Calculated properties

the gas-phase dissociation SiH2(SiMe3)⁻ → SiH(SiMe3)⁻ + H by ωB97M-V//ωB97X-D3(BJ) (remark: not checked against measurements) => 0 K dissociation energy 3.28 eV
gas-phase dissociation HfMe3⁻ → HfMe2⁻ + CH3 by ωB97M-V//ωB97X-D3(BJ) (remark: not checked against measurements) => 0 K dissociation energy 3.16 eV
the gas-phase dissociation Hthd⁻ → (CH3)3CC(OH)CHCO⁻ (rearranged) + tBu, parent molecule: 2,2,6,6-tetramethyl-3,5-heptanedione (enol) by ωB97M-V//ωB97X-D3(BJ) (remark: not checked against measurements; more diffuse functions might bind the anion more; the ion is at best metastable; a dipole-bound anion wouldn't show in this basis) => 0 K dissociation energy 0.75 eV
gas-phase dissociation CF2CFCF2⁻ → CF2=C=CF2 + F⁻, parent molecule: pentafluoroallyl radical by ωB97M-V//ωB97X-D3(BJ) (remark: not checked against measurements) => 0 K dissociation energy 0.83 eV
gas-phase fragmentation of the SiCl(NCO)⁻ anion to Cl⁻ and neutral Si(NCO) by ωB97M-V//ωB97X-D3(BJ) (remark: not checked against measurements) => 0 K dissociation energy 2.05 eV
reaction CCl2I2⁺(g, rearranged) → CClI2⁺(g) + Cl(g) by ωB97M-V//ωB97X-D3(BJ) (remark: not checked against measurements) => 0 K dissociation energy 1.28 eV
gas-phase dissociation SiMeI3⁺ (rearranged) → SiMeI2⁺ + I by ωB97M-V//ωB97X-D3(BJ) (remark: not checked against measurements) => 0 K dissociation energy 0.92 eV
the gas-phase dissociation C2F5CH2OH⁺ → C2F5⁺ + CH2OH, parent molecule: 2,2,3,3,3-pentafluoro-1-propanol by ωB97M-V//ωB97X-D3(BJ) (remark: not checked against measurements) => 0 K dissociation energy 2.27 eV
OH⁺ + Sb dissociation channel of gaseous Sb(OH)⁺ by ωB97M-V//ωB97X-D3(BJ) (remark: not checked against measurements) => 0 K dissociation energy 8.10 eV
gas-phase fragmentation of the ZnCl(NH2)⁻ anion to Cl⁻ and neutral Zn(NH2) by ωB97M-V//ωB97X-D3(BJ) (remark: not checked against measurements) => 0 K dissociation energy 1.44 eV
gas-phase fragmentation of the CF3I⁻ anion to F⁻ and neutral CF2I by ωB97M-V//ωB97X-D3(BJ) (remark: not checked against measurements) => 0 K dissociation energy 3.03 eV
gas-phase dissociation Ga(iPr)⁺ → Ga + iPr⁺ by ωB97M-V//ωB97X-D3(BJ) (remark: not checked against measurements) => 0 K dissociation energy 2.41 eV
gas-phase dissociation WF5(OtBu)⁻ → WF4(OtBu)⁻ + F by ωB97M-V//ωB97X-D3(BJ) (remark: not checked against measurements) => 0 K dissociation energy 5.63 eV
gas-phase dissociation HfEtCl⁺ (rearranged) → HfEt + Cl⁺ by ωB97M-V//ωB97X-D3(BJ) (remark: not checked against measurements) => 0 K dissociation energy 11.59 eV
AsH2⁺ formation via neutral loss of OH from AsH2(OH)⁺ in the gas phase by ωB97M-V//ωB97X-D3(BJ) (remark: not checked against measurements) => 0 K dissociation energy 3.12 eV
gas-phase dissociation Nb(OEt)2⁻ → Nb(OEt) + OEt⁻ by ωB97M-V//ωB97X-D3(BJ) (remark: not checked against measurements) => 0 K dissociation energy 4.12 eV
loss of O⁺ from gas-phase NO2⁺ leaving neutral NO by ωB97M-V//ωB97X-D3(BJ) (remark: not checked against measurements; unsure, as CCSD(T) disagrees) => 0 K dissociation energy 7.23 eV
the gas-phase dissociation Nb(NtBu)(NEt2)2⁺ (rearranged) → Nb(NEt2)2 + NtBu⁺ (rearranged) by ωB97M-V//ωB97X-D3(BJ) (remark: not checked against measurements) => 0 K dissociation energy 5.77 eV
gas-phase dissociation AuMe2(PMe3)⁺ → AuMe2⁺ + PMe3 by ωB97M-V//ωB97X-D3(BJ) (remark: not checked against measurements) => 0 K dissociation energy 2.69 eV
loss of neutral CO from FeF2(CO)3⁻ to form FeF2(CO)2⁻ in the gas phase by ωB97M-V//ωB97X-D3(BJ) (remark: not checked against measurements; far from the other functionals; a ground state's spin is unsure; spin-contaminated) => 0 K dissociation energy 0.14 eV
gas-phase dissociation Ti(OiPr)3⁺ → Ti(OiPr)2⁺ + OiPr by ωB97M-V//ωB97X-D3(BJ) (remark: not checked against measurements) => 0 K dissociation energy 4.36 eV
the gas-phase dissociation SiCl3(Me-amd)⁺ → SiCl3 + Me-amd⁺ (rearranged), Me-amd: N,N'-dimethylacetamidinato by ωB97M-V//ωB97X-D3(BJ) (remark: not checked against measurements) => 0 K dissociation energy 4.11 eV
the gas-phase dissociation TiH2⁺ (rearranged) → TiH⁺ + H by ωB97M-V//ωB97X-D3(BJ) (remark: not checked against measurements) => 0 K dissociation energy 2.34 eV
gas-phase dissociation P(tBu)Cl2⁻ → PCl2⁻ + tBu by ωB97M-V//ωB97X-D3(BJ) (remark: not checked against measurements) => 0 K dissociation energy 1.88 eV
the gas-phase dissociation AsHBr⁻ → AsBr + H⁻ by ωB97M-V//ωB97X-D3(BJ) (remark: not checked against measurements) => 0 K dissociation energy 3.59 eV
gas-phase dissociation SnH2(NMe2)⁺ → SnH2 + NMe2⁺ by ωB97M-V//ωB97X-D3(BJ) (remark: not checked against measurements; a ground state's spin is unsure; the ion is taken intact, though it has a lower isomer) => 0 K dissociation energy 3.73 eV
loss of H⁺ from gas-phase RhH(CO)3⁺ leaving neutral Rh(CO)3 by ωB97M-V//ωB97X-D3(BJ) (remark: not checked against measurements) => 0 K dissociation energy 8.33 eV
gas-phase dissociation Mo(allyl)⁺ → Mo⁺ + allyl by ωB97M-V//ωB97X-D3(BJ) (remark: not checked against measurements) => 0 K dissociation energy 2.75 eV
gas-phase dissociation PH(NHMe)2⁺ → P(NHMe)2 + H⁺ by ωB97M-V//ωB97X-D3(BJ) (remark: not checked against measurements) => 0 K dissociation energy 9.07 eV
BF⁺ formation via neutral loss of OH from BF(OH)⁺ in the gas phase by ωB97M-V//ωB97X-D3(BJ) (remark: not checked against measurements) => 0 K dissociation energy 7.51 eV
gas-phase fragmentation of the GeBrI3⁻ anion to I⁻ and neutral GeBrI2 by ωB97M-V//ωB97X-D3(BJ) (remark: not checked against measurements) => 0 K dissociation energy 1.90 eV
gas-phase dissociation NiF(dmap)⁻ → NiF⁻ + dmap, dmap: 1-dimethylamino-2-propoxo by ωB97M-V//ωB97X-D3(BJ) (remark: not checked against measurements; a ground state's spin is unsure; an electronic state is unsure) => 0 K dissociation energy 3.92 eV